Computed values

* α-quartz SiO2, (0001) facet, 9.1 Å slab: DFT (PBEsol) electron affinity 4.69 eV [measured: SiO2 (amorphous): electron affinity = 0.9 eV (298 K)]